the homogeneous gas reaction in which Ta(CH3)3Cl2 and GeH4 swap ligands to yield TaH(CH3)2Cl2 and GeH3CH3 was studied in transition-state theory with Eckart tunneling on CCSD(T)//ωB97X-D3(BJ) (remark: not checked against measurements; its basis overbinds saddles with such heavy atoms, so the barrier is probably too low), where its log10 of the high-pressure-limit rate constant (cm³ molecule⁻¹ s⁻¹) at 100 °C equals -34.3, its log10 of the high-pressure-limit rate constant (cm³ molecule⁻¹ s⁻¹) at 200 °C equals -30.1, its log10 of the high-pressure-limit rate constant (cm³ molecule⁻¹ s⁻¹) at 300 °C equals -27.3 and its log10 of the high-pressure-limit rate constant (cm³ molecule⁻¹ s⁻¹) at 400 °C equals -25.3.
the gas-phase ligand exchange NbCp(CO)4 + Al(CH3)3 → Nb(CH3)(CO)4 + Al(CH3)2Cp was studied in transition-state theory with Eckart tunneling on PBE0-D3(BJ)//ωB97X-D3(BJ) (remark: not checked against measurements; part of the path wasn't followed, so the barrier may be higher), where its log10 of the high-pressure-limit rate constant (cm³ molecule⁻¹ s⁻¹) at 100 °C equals -42.1, its log10 of the high-pressure-limit rate constant (cm³ molecule⁻¹ s⁻¹) at 200 °C equals -34.9, its log10 of the high-pressure-limit rate constant (cm³ molecule⁻¹ s⁻¹) at 300 °C equals -30.9 and its log10 of the high-pressure-limit rate constant (cm³ molecule⁻¹ s⁻¹) at 400 °C equals -28.6.
MoOCl4(g) + CH3C(O)OH(g) → MoO(CH3C(O)O)Cl3(g) + HCl(g) was studied in transition-state theory with Eckart tunneling on PW6B95-D3(BJ)//ωB97X-D3(BJ) (remark: the same calculation in ωB97M-V missed its lab check on rates; overstated, as the saddle lies below the reactants), where its log10 of the high-pressure-limit rate constant (cm³ molecule⁻¹ s⁻¹) at 100 °C equals -13.6, its log10 of the high-pressure-limit rate constant (cm³ molecule⁻¹ s⁻¹) at 200 °C equals -13.8, its log10 of the high-pressure-limit rate constant (cm³ molecule⁻¹ s⁻¹) at 300 °C equals -13.9 and its log10 of the high-pressure-limit rate constant (cm³ molecule⁻¹ s⁻¹) at 400 °C equals -14.0.
Within transition-state theory with Eckart tunneling on r2SCAN-D4//ωB97X-D3(BJ), the gas-phase oxygen atom transfer reaction PtCl2(CO)2 + N2O → PtOCl2(CO)2 + N2 (remark: the same calculation in ωB97M-V missed its lab check on rates; a lower saddle may exist; needs a change of spin, so may be far slower; a path in another spin may be far faster; strong spin-orbit coupling is left out; a far lower saddle may exist) is found to have a log10 k_HPL (triplet pathway, T = 100 °C, k in cm³/molecule/s) of -52.1, a log10 k_HPL (triplet pathway, T = 200 °C, k in cm³/molecule/s) of -43.7, a log10 k_HPL (triplet pathway, T = 300 °C, k in cm³/molecule/s) of -38.2 and a log10 k_HPL (triplet pathway, T = 400 °C, k in cm³/molecule/s) of -34.3.
Within transition-state theory with Eckart tunneling on PBE0-D3(BJ)//ωB97X-D3(BJ), the gas-phase protolysis Nb((CH3)3CN)(N(CH3)2)3 + H2O2 → Nb((CH3)3CN)(N(CH3)2)2(OOH) + HN(CH3)2 (remark: the same calculation in ωB97M-V missed its lab check on rates; part of the path wasn't followed, so the barrier may be higher; overstated, as the saddle lies below the reactants) is found to have a log10 of the high-pressure-limit rate constant (cm³ molecule⁻¹ s⁻¹) at 100 °C of -10.8, a log10 of the high-pressure-limit rate constant (cm³ molecule⁻¹ s⁻¹) at 200 °C of -11.7, a log10 of the high-pressure-limit rate constant (cm³ molecule⁻¹ s⁻¹) at 300 °C of -12.2 and a log10 of the high-pressure-limit rate constant (cm³ molecule⁻¹ s⁻¹) at 400 °C of -12.6.
the homogeneous gas reaction in which HfH3(CH3O) and AlH3 swap ligands to yield HfH4 and AlH2(CH3O) was studied in transition-state theory with Eckart tunneling on ωB97M-V//ωB97X-D3(BJ) (remark: not checked against measurements; in ωB97M-V at 300 °C it's limited by the products' separation, so only an upper bound; overstated, as the saddle lies below the reactants; the pair may be trapped as a complex), where its log10 of the high-pressure-limit rate constant (cm³ molecule⁻¹ s⁻¹) at 100 °C equals -21.4, its log10 of the high-pressure-limit rate constant (cm³ molecule⁻¹ s⁻¹) at 200 °C equals -18.8, its log10 of the high-pressure-limit rate constant (cm³ molecule⁻¹ s⁻¹) at 300 °C equals -17.1 and its log10 of the high-pressure-limit rate constant (cm³ molecule⁻¹ s⁻¹) at 400 °C equals -15.8.
Within transition-state theory with Eckart tunneling on PW6B95-D3(BJ)//ωB97X-D3(BJ), the protonolysis reaction HfI4 + CH3C(O)OH → Hf(CH3C(O)O)I3 + HI in the gas phase (remark: the same calculation in ωB97M-V missed its lab check on rates) is found to have a log10 of the high-pressure-limit rate constant (cm³ molecule⁻¹ s⁻¹) at 100 °C of -15.0, a log10 of the high-pressure-limit rate constant (cm³ molecule⁻¹ s⁻¹) at 200 °C of -14.9, a log10 of the high-pressure-limit rate constant (cm³ molecule⁻¹ s⁻¹) at 300 °C of -14.8 and a log10 of the high-pressure-limit rate constant (cm³ molecule⁻¹ s⁻¹) at 400 °C of -14.7.
the gas-phase abstraction MoHCp(CO)3 + Cl → MoCp(CO)3 + HCl was studied in transition-state theory with Eckart tunneling on PW6B95-D3(BJ)//ωB97X-D3(BJ) (remark: not checked against measurements; in ωB97M-V at 300 °C it's limited by collisions, so only an upper bound; overstated, as the saddle lies below the reactants), where its log10 of the high-pressure-limit rate constant (cm³ molecule⁻¹ s⁻¹) at 100 °C equals -9.4, its log10 of the high-pressure-limit rate constant (cm³ molecule⁻¹ s⁻¹) at 200 °C equals -9.4, its log10 of the high-pressure-limit rate constant (cm³ molecule⁻¹ s⁻¹) at 300 °C equals -9.3 and its log10 of the high-pressure-limit rate constant (cm³ molecule⁻¹ s⁻¹) at 400 °C equals -9.3.
the homogeneous gas reaction Zn(CH3)2 + O → Zn(CH2)(CH3) + OH (abstraction by O) was studied in transition-state theory with Eckart tunneling on ωB97M-V//ωB97X-D3(BJ) (remark: in ωB97M-V at 300 °C it's limited by collisions, so only an upper bound; overstated, as the saddle lies below the reactants; the pair may be trapped as a complex), where its log10 of the high-pressure-limit rate constant (cm³ molecule⁻¹ s⁻¹) at 100 °C equals -9.2, its log10 of the high-pressure-limit rate constant (cm³ molecule⁻¹ s⁻¹) at 200 °C equals -9.2, its log10 of the high-pressure-limit rate constant (cm³ molecule⁻¹ s⁻¹) at 300 °C equals -9.1 and its log10 of the high-pressure-limit rate constant (cm³ molecule⁻¹ s⁻¹) at 400 °C equals -9.1.
Within transition-state theory with Eckart tunneling on ωB97M-V//ωB97X-D3(BJ), the gas-phase protolysis Ni(EtCp)2 + N2H4 → Ni(NH2NH)(EtCp) + EtCpH (EtCpH: 1-ethylcyclopentadiene) (remark: this method missed its lab check on rates; needs a change of spin, so may be far slower) is found to have a log10 k_HPL (triplet pathway, T = 100 °C, k in cm³/molecule/s) of -32.4, a log10 k_HPL (triplet pathway, T = 200 °C, k in cm³/molecule/s) of -28.7, a log10 k_HPL (triplet pathway, T = 300 °C, k in cm³/molecule/s) of -26.2 and a log10 k_HPL (triplet pathway, T = 400 °C, k in cm³/molecule/s) of -24.5.
Within transition-state theory with Eckart tunneling on PBE0-D3(BJ)//ωB97X-D3(BJ), the protolytic elimination of HCl from RhClI2 + HI to form RhI3 in the gas phase (remark: the same calculation in ωB97M-V missed its lab check on rates; a ground state's spin is unsure; overstated, as the saddle lies below the reactants) is found to have a log10 of the high-pressure-limit rate constant (cm³ molecule⁻¹ s⁻¹) at 100 °C of -9.7, a log10 of the high-pressure-limit rate constant (cm³ molecule⁻¹ s⁻¹) at 200 °C of -9.7, a log10 of the high-pressure-limit rate constant (cm³ molecule⁻¹ s⁻¹) at 300 °C of -10.0 and a log10 of the high-pressure-limit rate constant (cm³ molecule⁻¹ s⁻¹) at 400 °C of -10.4.
the gas-phase oxidative addition Pt(acac)2 + N2H4 → Pt(acac)2(NH2)2 (acac: acetylacetonate) was studied in transition-state theory with Eckart tunneling on r2SCAN-D4//ωB97X-D3(BJ) (remark: the same calculation in ωB97M-V missed its lab check on rates; spin-contaminated; may be far slower at low pressure), where its log10 of the high-pressure-limit rate constant (cm³ molecule⁻¹ s⁻¹) at 100 °C equals -41.6, its log10 of the high-pressure-limit rate constant (cm³ molecule⁻¹ s⁻¹) at 200 °C equals -35.7, its log10 of the high-pressure-limit rate constant (cm³ molecule⁻¹ s⁻¹) at 300 °C equals -31.7 and its log10 of the high-pressure-limit rate constant (cm³ molecule⁻¹ s⁻¹) at 400 °C equals -29.0.
Within transition-state theory with Eckart tunneling on PW6B95-D3(BJ)//ωB97X-D3(BJ), the isolated-molecule (gas-phase) reaction Al(CH3CH(CH3)O)(CH3)F + HF → Al(CH3CH(CH3)O)F2 + CH4 (remark: the same calculation in ωB97M-V missed its lab check on rates; overstated, as the saddle lies below the reactants) is found to have a log10 of the high-pressure-limit rate constant (cm³ molecule⁻¹ s⁻¹) at 100 °C of -11.6, a log10 of the high-pressure-limit rate constant (cm³ molecule⁻¹ s⁻¹) at 200 °C of -11.9, a log10 of the high-pressure-limit rate constant (cm³ molecule⁻¹ s⁻¹) at 300 °C of -12.1 and a log10 of the high-pressure-limit rate constant (cm³ molecule⁻¹ s⁻¹) at 400 °C of -12.2.
Within transition-state theory with Eckart tunneling on PW6B95-D3(BJ)//ωB97X-D3(BJ), the protolytic elimination of CH4 from Si(CH3)(OH)3 + H2O to form Si(OH)4 in the gas phase (remark: the same calculation in ωB97M-V missed its lab check on rates) is found to have a log10 of the high-pressure-limit rate constant (cm³ molecule⁻¹ s⁻¹) at 100 °C of -36.6, a log10 of the high-pressure-limit rate constant (cm³ molecule⁻¹ s⁻¹) at 200 °C of -32.2, a log10 of the high-pressure-limit rate constant (cm³ molecule⁻¹ s⁻¹) at 300 °C of -29.2 and a log10 of the high-pressure-limit rate constant (cm³ molecule⁻¹ s⁻¹) at 400 °C of -27.1.
the gas-phase oxidative addition Pt(CH3)2 + SiHCl3 → PtH(SiCl3)(CH3)2 was studied in transition-state theory with Eckart tunneling on ωB97M-V//ωB97X-D3(BJ) (remark: this method missed its lab check on rates; in ωB97M-V at 300 °C it's limited by collisions, so only an upper bound; overstated, as the saddle lies below the reactants; may be far slower at low pressure), where its log10 of the high-pressure-limit rate constant (cm³ molecule⁻¹ s⁻¹) at 100 °C equals -9.6, its log10 of the high-pressure-limit rate constant (cm³ molecule⁻¹ s⁻¹) at 200 °C equals -9.6, its log10 of the high-pressure-limit rate constant (cm³ molecule⁻¹ s⁻¹) at 300 °C equals -9.5 and its log10 of the high-pressure-limit rate constant (cm³ molecule⁻¹ s⁻¹) at 400 °C equals -9.5.
the gas-phase ligand exchange MoO2(acac)2 + Al(CH3)3 → MoO2(acac)(CH3) + Al(acac)(CH3)2 (acac: acetylacetonate) was studied in transition-state theory with Eckart tunneling on PW6B95-D3(BJ)//ωB97X-D3(BJ) (remark: not checked against measurements; overstated, as the saddle lies below the reactants), where its log10 of the high-pressure-limit rate constant (cm³ molecule⁻¹ s⁻¹) at 100 °C equals -14.0, its log10 of the high-pressure-limit rate constant (cm³ molecule⁻¹ s⁻¹) at 200 °C equals -14.4, its log10 of the high-pressure-limit rate constant (cm³ molecule⁻¹ s⁻¹) at 300 °C equals -14.7 and its log10 of the high-pressure-limit rate constant (cm³ molecule⁻¹ s⁻¹) at 400 °C equals -14.8.
the gas-phase protolysis SiH(CH3)3 + CH3C(O)OH → SiH(CH3)2(OC(CH3)(O)) + CH4 was studied in transition-state theory with Eckart tunneling on r2SCAN-D4//ωB97X-D3(BJ) (remark: the same calculation in ωB97M-V missed its lab check on rates), where its log10 of the high-pressure-limit rate constant (cm³ molecule⁻¹ s⁻¹) at 100 °C equals -34.1, its log10 of the high-pressure-limit rate constant (cm³ molecule⁻¹ s⁻¹) at 200 °C equals -30.1, its log10 of the high-pressure-limit rate constant (cm³ molecule⁻¹ s⁻¹) at 300 °C equals -27.5 and its log10 of the high-pressure-limit rate constant (cm³ molecule⁻¹ s⁻¹) at 400 °C equals -25.7.
the protolytic elimination of HBr from MoBr4 + N2H4 to form Mo(NH2NH)Br3 in the gas phase was studied in transition-state theory with Eckart tunneling on r2SCAN-D4//ωB97X-D3(BJ) (remark: the same calculation in ωB97M-V missed its lab check on rates; overstated, as the saddle lies below the reactants), where its log10 of the high-pressure-limit rate constant (cm³ molecule⁻¹ s⁻¹) at 100 °C equals -12.9, its log10 of the high-pressure-limit rate constant (cm³ molecule⁻¹ s⁻¹) at 200 °C equals -13.1, its log10 of the high-pressure-limit rate constant (cm³ molecule⁻¹ s⁻¹) at 300 °C equals -13.1 and its log10 of the high-pressure-limit rate constant (cm³ molecule⁻¹ s⁻¹) at 400 °C equals -13.2.
Within transition-state theory with Eckart tunneling on PW6B95-D3(BJ)//ωB97X-D3(BJ), the protolytic elimination of HF from Pt(NH2)F5 + NH3 to form Pt(NH2)2F4 in the gas phase (remark: the same calculation in ωB97M-V missed its lab check on rates; needs a change of spin, so may be far slower; overstated, as the saddle lies below the reactants; a path in another spin may be far faster; strong spin-orbit coupling is left out) is found to have a log10 k_HPL (triplet pathway, T = 100 °C, k in cm³/molecule/s) of -13.1, a log10 k_HPL (triplet pathway, T = 200 °C, k in cm³/molecule/s) of -12.9, a log10 k_HPL (triplet pathway, T = 300 °C, k in cm³/molecule/s) of -12.7 and a log10 k_HPL (triplet pathway, T = 400 °C, k in cm³/molecule/s) of -12.6.
Within transition-state theory with Eckart tunneling on PW6B95-D3(BJ)//ωB97X-D3(BJ), the protolytic elimination of CH3OH from Hf(CH3O)3(NH2) + NH3 to form Hf(CH3O)2(NH2)2 in the gas phase (remark: the same calculation in ωB97M-V missed its lab check on rates) is found to have a log10 of the high-pressure-limit rate constant (cm³ molecule⁻¹ s⁻¹) at 100 °C of -19.8, a log10 of the high-pressure-limit rate constant (cm³ molecule⁻¹ s⁻¹) at 200 °C of -18.5, a log10 of the high-pressure-limit rate constant (cm³ molecule⁻¹ s⁻¹) at 300 °C of -17.6 and a log10 of the high-pressure-limit rate constant (cm³ molecule⁻¹ s⁻¹) at 400 °C of -17.0.
Within transition-state theory with Eckart tunneling on CCSD(T)//ωB97X-D3(BJ), the gas-phase protolysis MoOCl4 + HBr → MoOBrCl3 + HCl (remark: the same calculation in ωB97M-V missed its lab check on rates; its basis overbinds saddles with such heavy atoms, so the barrier is probably too low) is found to have a log10 of the high-pressure-limit rate constant (cm³ molecule⁻¹ s⁻¹) at 100 °C of -18.7, a log10 of the high-pressure-limit rate constant (cm³ molecule⁻¹ s⁻¹) at 200 °C of -17.5, a log10 of the high-pressure-limit rate constant (cm³ molecule⁻¹ s⁻¹) at 300 °C of -16.7 and a log10 of the high-pressure-limit rate constant (cm³ molecule⁻¹ s⁻¹) at 400 °C of -16.2.
Within transition-state theory with Eckart tunneling on PW6B95-D3(BJ)//ωB97X-D3(BJ), the oxidative addition reaction RuCl2(CO)2 + N2H4 → Ru(NH2)2Cl2(CO)2 in the gas phase (remark: the same calculation in ωB97M-V missed its lab check on rates; spin-contaminated; may be far slower at low pressure; the pair may be trapped as a complex) is found to have a log10 of the high-pressure-limit rate constant (cm³ molecule⁻¹ s⁻¹) at 100 °C of -19.8, a log10 of the high-pressure-limit rate constant (cm³ molecule⁻¹ s⁻¹) at 200 °C of -18.7, a log10 of the high-pressure-limit rate constant (cm³ molecule⁻¹ s⁻¹) at 300 °C of -17.9 and a log10 of the high-pressure-limit rate constant (cm³ molecule⁻¹ s⁻¹) at 400 °C of -17.3.
the oxidative addition reaction Ru(PF3)4 + CH4 → RuH(CH3)(PF3)4 in the gas phase was studied in transition-state theory with Eckart tunneling on PW6B95-D3(BJ)//ωB97X-D3(BJ) (remark: the same calculation in ωB97M-V missed its lab check on rates; may be far slower at low pressure), where its log10 of the high-pressure-limit rate constant (cm³ molecule⁻¹ s⁻¹) at 100 °C equals -18.4, its log10 of the high-pressure-limit rate constant (cm³ molecule⁻¹ s⁻¹) at 200 °C equals -17.4, its log10 of the high-pressure-limit rate constant (cm³ molecule⁻¹ s⁻¹) at 300 °C equals -16.6 and its log10 of the high-pressure-limit rate constant (cm³ molecule⁻¹ s⁻¹) at 400 °C equals -16.1.
Within transition-state theory with Eckart tunneling on ωB97M-V//ωB97X-D3(BJ), the reaction of Co(tmeda)Cl2 with O in the gas phase to form Co(CH3N(CH2)CH2CH2N(CH3)CH3)Cl2 + OH (tmeda: tetramethylethylenediamine) (remark: not checked against measurements; a far lower saddle may exist; overstated, as the saddle lies below the reactants; the pair may be trapped as a complex) is found to have a log₁₀ of the high-pressure limiting rate coefficient in cm³ molecule⁻¹ s⁻¹ for the quartet channel at 100 °C of -9.3, a log₁₀ of the high-pressure limiting rate coefficient in cm³ molecule⁻¹ s⁻¹ for the quartet channel at 200 °C of -9.4, a log₁₀ of the high-pressure limiting rate coefficient in cm³ molecule⁻¹ s⁻¹ for the quartet channel at 300 °C of -9.8 and a log₁₀ of the high-pressure limiting rate coefficient in cm³ molecule⁻¹ s⁻¹ for the quartet channel at 400 °C of -10.2.